Simulation summary

Compound	System	Functional	Remark	⁷¹Ga NMR quadrupolar coupling parameter C_Q [MHz]
a-InGaZnO4 at a low density of 5.53 g/cm³	Ga atom (bonded to 4 O; 3.87 Å from the defect) at an O vacancy holding one H (charge +1; as H on metal; the missing O was bonded to 3 Ga and 1 Zn; nearest metals Ga at 2.1 Å, Zn at 2.2 Å, Ga at 2.4 Å, Ga at 2.5 Å and Ga at 3.1 Å)	HSE06 on r2SCAN geometries	such values missed their lab check; a learned potential made the glass; the structure isn't a minimum in HSE06	16.5